First-principles data

compound	system	functional	remark	stable charge with the Fermi level at the VBM of amorphous InGaZnO4 [e]	stable charge with the Fermi level at the CBM of amorphous InGaZnO4 [e]
N in place of O near the interface of amorphous SiO<sub>2</sub> atop amorphous InGaZnO<sub>4</sub> in model 2	a-SiO<sub>2</sub> side of interface 1, d = 1.8 Å	TASK	one site in one model; shallow levels aren't counted	2	-1
O-vacancy complex with 2 N in place of 2 neighboring O, near the interface between amorphous Al<sub>2</sub>O<sub>3</sub> and the amorphous InGaZnO<sub>4</sub> beneath it	a-Al<sub>2</sub>O<sub>3</sub> side of interface 1, d = 1.2 Å	HSE06	one site in one model; shallow levels aren't counted; the defect moves or rebonds away from this site; includes a wider rearrangement of the stack	4	0.00